DFT results

DFT-PBE run on PtNi5 intermetallic (space group Cmmm, No. 65), +2% axial strain along [001] at fixed cross-section finished: density of states within about 0.2 eV of the Fermi level = 1.672 states/eV per atom, spin polarisation near the Fermi level = -76.25 %, largest spin moment on one atom = 0.694 μB, energy relative to the unstrained cell = 3.784 meV/atom, uniaxial stress, positive in tension = 5.320 GPa
DFT (LDA) run on Mg2SnPBr3 (space group P4/mmm, No. 123), in the unit cell of Mg2SnPCl3 finished: density of states within about 0.2 eV of the Fermi level = 0.128 states/eV per atom